Computed values

Crystal  Symmetry  System  Functional  Remark  VBM depth below vacuum [eV]  experiment
MgSc2MnO6  R-3  (11-20) surface, 10.5 Å film  HSE06  -  6.92  -
ordered In0.2Ga0.4Al0.4N(110) surface  I4mm  8.6-Å-thick slab  HSE06  -  4.89  -
InGa2As2Sb(100) surface  Imm2  8.4-Å-thick slab  HLE17  -  5.91  -
aluminum antimonide(100) surface  P4_2/mnm  18.7-Å-thick slab  PBEsol  -  5.13  AlSb (phase not stated): ionisation energy = 5.22 eV (photothreshold)
NaCoF3(100) surface  Pnma  8.4-Å-thick slab  HSEsol  not the ground state  6.97  -
CuInO3(11-20) surface  R3m  10.2-Å-thick slab  PBEsol  doubtful: the cells may differ in a second way, such as a distortion that only some of them made, so their differences needn't come from the stated change  5.93  -
MgPbS2(11-20) surface  R-3m  9.7-Å-thick slab  PBEsol  -  4.28  -
CuZnAs(11-20) surface  P6_3mc  8.2-Å-thick slab  r2SCAN  -  4.69  -